HSEsol predicts that ordered chalcopyrite ZnSnP₂ has a highest vibrational frequency at Γ including longitudinal-transverse optical splitting of 374 cm-1.

revPBE+D3 predicts that rock-salt CaO [Fm-3m] has a highest vibrational frequency at Γ including longitudinal-transverse optical splitting of 558 cm-1 and a ν_LO(Γ) of 558 cm-1. When CaO (Fm-3m) is measured, the zone-centre LO phonon is 587 cm⁻¹ (NaCl type, infrared reflection analysis).

B3LYP gives 312 MAX phase Ti₃GeC₂ (remark: the same as without the splitting, since it is a metal in B3LYP) a highest vibrational frequency at Γ including longitudinal-transverse optical splitting of 675 cm-1.

r²SCAN0 predicts that Ba3V2O8 [R-3m] has a highest vibrational frequency at Γ including longitudinal-transverse optical splitting of 978 cm-1.

LAK gives NaCl-type YbS (remark: the same as without the splitting, since it is a metal in LAK) a highest vibrational frequency at Γ including longitudinal-transverse optical splitting of 212 cm-1. Experiment gives it a zone-centre LO phonon of 276 cm⁻¹ (77 K, IR).

PBE0 gives α-Sn [Fd-3m] (remark: the same as without the splitting, since it has no polar mode) a highest vibrational frequency at Γ including longitudinal-transverse optical splitting of 193 cm-1. In the lab, Sn (Fd-3m) shows a zone-centre LO phonon of 6 THz (α (diamond type)).

B3LYP predicts that B3 AlP has a highest vibrational frequency at Γ including longitudinal-transverse optical splitting of 496 cm-1 and a ν_LO(Γ) of 496 cm-1. Measurements on it find a zone-centre LO phonon of 62.1 meV (zincblende).

PBEsol, harmonic, on the crystal relaxed again in that predicts that 2H-SnS2 [P-3m1] has a highest vibrational frequency at Γ including longitudinal-transverse optical splitting of 351 cm-1.

r²SCAN+D3 predicts that diamond-cubic Ge has a highest vibrational frequency at Γ including longitudinal-transverse optical splitting of 301 cm-1. Measurements on it find a zone-centre LO phonon of 300 cm⁻¹ (diamond, degenerate with TO).

r²SCAN-L gives hcp Mg [P6₃/mmc] (remark: the same as without the splitting, since it has no polar mode) a highest vibrational frequency at Γ including longitudinal-transverse optical splitting of 263 cm-1.

r²SCAN, harmonic predicts that Rb2ZrF6 [P-3m1] has a highest vibrational frequency at Γ including longitudinal-transverse optical splitting of 582 cm-1.